We ran vdW-DF3-opt1 on tetragonal AgAl3CoIr in I4/mmm and found that its density of states within about 0.4 eV of the Fermi level is 0.379 states/eV per atom. When monoclinic Co2Pd2Pt3 in C2/m (ISPIN = 1) is calculated with TM, the density of states within about 0.4 eV of the Fermi level is 1.893 states/eV per atom. When orthorhombic AuMg3Rh4 in Cmmm is calculated with GGA-PBEsol, the density of states within about 0.4 eV of the Fermi level is 0.866 states/eV per atom and the energy relative to the P4/mmm order is 4.847 meV/atom. We ran WC on Co3GaAl2 in P4/mmm and found that its density of states within about 0.4 eV of the Fermi level is 0.546 states/eV per atom. When MoNb5Co4Ni2 in Imm2 is calculated with TM, the density of states within about 0.4 eV of the Fermi level is 0.961 states/eV per atom, the spin polarisation near the Fermi level is 10.26 % and the largest spin moment on one atom is 0.967 μB. When orthorhombic As4Co4Y3 in Immm is calculated with r²SCAN, the density of states within about 0.4 eV of the Fermi level is 0.644 states/eV per atom. We ran r2SCAN+D3(BJ) on cubic Se2Ti in Pa-3 and found that its density of states within about 0.4 eV of the Fermi level is 0.764 states/eV per atom, its shear modulus (Hill average) is 39.67 GPa, its Young's modulus (Hill average) is 104.6 GPa, its energy relative to the octahedral (1T) structure is 312.1 meV/atom, its Poisson's ratio (Hill average) is 0.318 and its longitudinal speed of sound in a polycrystal is 5.189 km/s. We ran r2SCAN+rVV10 on trigonal Al3As3B5N5 in P3m1 and found that its density of states within about 0.4 eV of the Fermi level is 0.271 states/eV per atom.